compound	space group	functional	remark	formation energy [eV/atom]
Co<sub>8</sub>FeWVTi	Cm	r2SCAN meta-GGA	doubtful: it includes the strain energy of another functional's geometry	0.05
InCuY	P-62m	mBEEF	doubtful: it includes the strain energy of another functional's geometry	-0.56
TiGeSe<sub>4</sub>	I4<sub>1</sub>/a	DFT (PBEsol)	-	-0.50
CuRb<sub>2</sub>Cs<sub>3</sub>Sb<sub>2</sub>	R-3m	WC	doubtful: it includes the strain energy of another functional's geometry	-0.36